compound, space group, system, theory, remark, ideal compressive strength (first peak of the true stress) [GPa], engineering compressive strain at the peak stress [%]
hexagonal Si3N4 (silicon nitride), P63/m, "β-Si3N4 type, under purely uniaxial compressive stress along [2-1-10]", DFT (r2SCAN), not checked against measurements; the structure may change to another form before the highest stress; the functionals may not fail in the same way; the crystal gives way abruptly, 54.8, 25.5
Al, Fm-3m, "in compression along [111], other stresses relaxed", DFT-PBEsol, not checked against measurements; in r2SCAN an instability sets in before the peak, 14.8, 14